{"formula": "rutile rhodium dioxide", "case": "(001) slab, 7.8 Å thick film", "xc": "DFT (PBEsol)", "density of states within about 0.2 eV of the Fermi level [states/eV per atom]": 0.897}
{"formula": "tantalum nitride (TaN)", "sg": "P-62m, No. 189", "case": "(10-10) slab, 7.5 Å thick film", "xc": "DFT (PBE)", "density of states within about 0.2 eV of the Fermi level [states/eV per atom]": 0.374}
{"formula": "DyMn2Si2", "sg": "I4/mmm", "xc": "DFT (PBEsol)", "density of states within about 0.2 eV of the Fermi level [states/eV per atom]": 1.693, "spin polarisation near the Fermi level [%]": -72.32, "largest spin moment on one atom [μB]": 4.757}
{"formula": "protactinium dicarbide (PaC₂)", "sg": "I4/mmm, No. 139", "case": "(001) slab, 15.2 Å thick film", "xc": "DFT (PBEsol)", "density of states within about 0.2 eV of the Fermi level [states/eV per atom]": 0.945}
{"formula": "TaW₂", "sg": "Fmmm, No. 69", "case": "(001) slab, 13.5 Å thick film", "xc": "DFT (PBEsol)", "density of states within about 0.2 eV of the Fermi level [states/eV per atom]": 0.603}
{"formula": "calcium diantimonide (CaSb₂)", "sg": "P2₁/m, No. 11", "case": "(010) slab, 8.6 Å thick film", "xc": "DFT (PBE)", "remark": "doubtful", "density of states within about 0.2 eV of the Fermi level [states/eV per atom]": 0.492}
{"formula": "NiCuAl₂", "sg": "P4/mmm, No. 123", "case": "(110) slab, 4.1 Å thick film", "xc": "DFT-LDA", "density of states within about 0.2 eV of the Fermi level [states/eV per atom]": 0.357}
{"formula": "La3Sc", "sg": "Imm2", "case": "(100) surface, 3.6 Å film", "xc": "DFT (PBEsol)", "density of states within about 0.2 eV of the Fermi level [states/eV per atom]": 2.823}
{"formula": "vanadium disulfide (VS₂)", "sg": "P-3m1, No. 164", "case": "isolated sheet, 3-layer-thick film", "xc": "LDA (VWN)", "density of states within about 0.2 eV of the Fermi level [states/eV per atom]": 0.676}
{"formula": "PtAu", "sg": "P-6m2, No. 187", "xc": "DFT (r2SCAN)", "density of states within about 0.2 eV of the Fermi level [states/eV per atom]": 0.467, "mean Fermi velocity [10⁵ m/s]": 7.930}
{"formula": "CoNi₂Cu", "sg": "P4mm, No. 99", "case": "(110) slab, 5.3 Å thick film", "xc": "DFT (PBE)", "density of states within about 0.2 eV of the Fermi level [states/eV per atom]": 1.459, "spin polarisation near the Fermi level [%]": -74.33, "largest spin moment on one atom [μB]": 1.879}
{"formula": "LaCu₂", "sg": "P6/mmm, No. 191", "case": "(10-11) slab, 13.2 Å thick film", "xc": "PBE+D3(BJ)", "density of states within about 0.2 eV of the Fermi level [states/eV per atom]": 0.768}